Ga₂GeN₄Zn [Cmc2₁] by r²SCAN => shear modulus 108 GPa, Young's modulus 273 GPa
CrFeO₈Rb₄ [Cm] by r2SCAN+U => bulk modulus 29 GPa
Bi₂Cs₃O₁₂V₃ [C2/c], (110) surface by r²SCAN => surface energy 0.3 J/m2
Ga2SbAs [Pna21], (320) surface by r2SCAN+rVV10 => surface energy 0.7 J/m2
B₆Sc₂W [Pbam] by r²SCAN => volume 10 Å³/atom
ClF₃Ni₄O₆Se₂ [Pc] by r²SCAN => bulk modulus 84 GPa
K₂Sb₂Sn [Ibam] by r2SCAN+rVV10 => shear modulus 5.1 GPa, Young's modulus 13.9 GPa
delafossite cuprous ferrite [R3̄m], (011̄2) surface by r2SCAN+rVV10 => ionization energy 5.0 eV
As₇PSn₆ [C2] by HSE06 => computed least direct gap 1.22 eV
Ni3PdZn4 [P4/mmm] by phonons alone in r2SCAN, at 300 K => mean free path of electrons at 300 K in r2SCAN 23.9 nm
Ca₃Mg₂N₂O₂ [R3̄m] by HSE06 => net magnetic moment 0.0 μB/atom
Mg₁₃S₆Se₇ [R3̄] by r²SCAN => volume 19 Å³/atom
As₂BiSc₃ [P3̄m1] by r²SCAN => volume 23 Å³/atom
Ba₄KNb₄O₂₄Rb₃Ti₄ [P3m1] by r²SCAN => formation energy -3.1 eV/atom
C₃NTi₄ [R3̄m] by r²SCAN => resistivity at 300 K of a square wire 8 nm wide in r2SCAN, with any correction for spin-orbit coupling 30.3 μΩ cm, Drude lifetime of the electrons at 300 K in r2SCAN, with any correction for spin-orbit coupling 18.1 fs, phonon-limited resistivity at 77 K by Ziman's formula in r2SCAN, with any correction for spin-orbit coupling 0.58 μΩ cm, plasma energy in r2SCAN, with any correction for spin-orbit coupling 4.42 eV, rise of the phonon-limited resistivity with temperature at 300 K in r2SCAN, with any correction for spin-orbit coupling 0.522 % per K, ratio of the highest to the lowest resistivity by direction in r2SCAN, with any correction for spin-orbit coupling 1.67
HgP₄Si₂Zn [I4̄], (211) surface by r²SCAN (remark: may be polar) => surface energy 0.9 J/m2
MoTc₂W [Fm3̄m] by r2SCAN, harmonic => lowest optical phonon at Γ (negative if imaginary) by r2SCAN -32 cm⁻¹, highest phonon at Γ without the LO shift by r2SCAN 194 cm⁻¹, lowest phonon among the waves that double the cell (negative if imaginary) by r2SCAN 32 cm⁻¹, most imaginary phonon (negative, or 0 if there is none) by r2SCAN -32 cm⁻¹, top of the phonon spectrum by r2SCAN 236 cm⁻¹
CoCu₆Ga₃ [P4/mmm] by r²SCAN => volume 12 Å³/atom
Cu2VTe2 [I-42d] by HSE06+D3 => largest atomic moment 2.53 μB, magnetisation 0.00 T, lead of parallel spins over the best other order -23 meV per magnetic atom
Al₄InN₅ [I4̄] by r2SCAN+rVV10 => bulk modulus 197 GPa
AgO₄PtRh [P2/m], temperature: 300, mass of: Pt, mass: 48.0 by Boltzmann equation in the hybrid HSE06, with Pt's mass set to 48 => share of the lattice thermal conductivity that is tunnelling between modes at 300 K by the Boltzmann equation in HSE06, with one element's mass changed 0.00 %, share of the heat-carrying phonons' scattering that is by four-phonon collisions at 300 K by the Boltzmann equation in HSE06, with one element's mass changed 13.0 %, free path beyond which half of the heat is carried at 300 K by the Boltzmann equation in HSE06, with one element's mass changed 101.2 nm, lattice thermal conductivity along a at 300 K by the Boltzmann equation in HSE06, with one element's mass changed 61.12 W/(m K), lattice thermal conductivity along b at 300 K by the Boltzmann equation in HSE06, with one element's mass changed 87.70 W/(m K), lattice thermal conductivity along c at 300 K by the Boltzmann equation in HSE06, with one element's mass changed 28.47 W/(m K)
CuGaGeP₄Si [I4̄] by HSE06 => computed least direct gap 1.72 eV, computed band gap with spin-orbit coupling 1.53 eV, density 3.92 g/cm³, energy above competing phases 2 meV/atom
AgBiCa₂Te₄ [Cmmm], carriers: electrons, per-atom: 0.1 by r²SCAN => superconducting temperature with 0.1 electrons per atom in r2SCAN 3.9 K, superconducting temperature by anisotropic theory with 0.1 electrons per atom in r2SCAN 4.0 K, electron-phonon coupling λ with 0.1 electrons per atom in r2SCAN 0.86, logarithmic mean energy of the phonons that couple with 0.1 electrons per atom in r2SCAN 6.4 meV
Cu₃O₅Pt₂ [P4₂/m], temperature: 300, grain: 50 by Boltzmann equation in PET-OMat, on a structure that the potential relaxed and DFT didn't => mean lattice thermal conductivity at 300 K by the Boltzmann equation in a learned potential 17.38 W/(m K), lattice thermal conductivity in its best direction at 300 K by the Boltzmann equation in a learned potential 23.02 W/(m K), lattice thermal conductivity in its worst direction at 300 K by the Boltzmann equation in a learned potential 14.56 W/(m K), ratio of the best direction's lattice thermal conductivity to the worst's at 300 K by the Boltzmann equation in a learned potential 1.58, mean lattice thermal conductivity with one isotope of each element at 300 K by the Boltzmann equation in a learned potential 17.60 W/(m K), mean width of the phonons, as a share of their frequency, at 300 K by the Boltzmann equation in a learned potential 1.08 %
AsGaLa₂O₂SiZn [R3m] by r²SCAN => formation energy -1.9 eV/atom
Cu₃In₇ [Im3̄m], (111) surface by r²SCAN => surface energy 0.6 J/m2
N₂SY₃ [P3̄m1] by r²SCAN => least plasma energy over polarisations 1.58 eV, ratio of the second-greatest to the greatest of the three principal plasma energies 1, share of sunlight that a flat surface absorbs 56 %, transmittance of daylight through a film 200 nm thick 12 %, plasmonic quality −ε1/ε2 at 555 nm 0.00, reflectance at 555 nm 11 %
C₂HfTa₂ [R3̄m] by r²SCAN => formation energy -0.9 eV/atom
In4GaN5 [P21], (10-2) surface by r2SCAN+rVV10 => ionization energy 5.3 eV
hafnium tungstate [C2/c] by r2SCAN+U with the gap of HSE06, with independent particles => film's extinction coefficient k at 193 nm 1.34, film's refractive index n at 193 nm 2.46
Ba₂NbO₆Ti [Fm3̄m] by r2SCAN+rVV10 => volume 13 Å³/atom
cadmium tin nitride [R3̄m] by r2SCAN+rVV10 => volume 13 Å³/atom